Calculated properties

compound & space group & case & theory & remark & result & lab value \\
\hline
ScInN2 & Pm & neutral Sc vacancy (site 2 of 3), 24-atom cell & DFT-r2SCAN & - & average displacement of first-nearest-neighbor atoms away from the defect site 0.144 Å; largest displacement of a host atom 0.189 Å & - \\
Pd & Fm-3m, No. 225 & - & EAM (force field) & - & bulk modulus 195 GPa & bulk modulus 180.8 GPa (300 K) \\
Al3As2Sb & I-4m2, No. 119 & - & DFT-PBEsol & doubtful & average electron effective mass 0.33 m_e & - \\
Al5Cu4Ir & P4/m, No. 83 & neutral vacancy on the Cu sublattice, 30-atom supercell, referenced to the pure elements & revPBE & doubtful: it includes the strain energy of another functional's geometry & ΔE_f 0.10 eV & - \\
B5P3As2 & Imm2, No. 44 & Ge atom occupying a P lattice site (site 2 of 2), site fraction 1/9 & r2SCAN+rVV10 & doubtful: it includes the strain energy of another functional's geometry & substitutional energy 2.10 eV & - \\
MoWTaS6 & - & neutral vacancy on the S sublattice (next to 1 Mo and 2 Ta) in a sheet, 27 atoms per supercell & DFT-r2SCAN & doubtful & WF 5.97 eV & - \\
HfPdBi & I4mm & (110) surface, 14.3 Å film & r2SCAN+SOC & - & WF 3.92 eV & - \\
cubic diamond (C) & - & (111) facet, H-passivated thin film, t = 10.3 Å & GLLB-SC & - & theoretical VBM–CBM gap 6.13 eV & bulk C (diamond, Fd-3m): band gap 5.5 eV (bulk) \\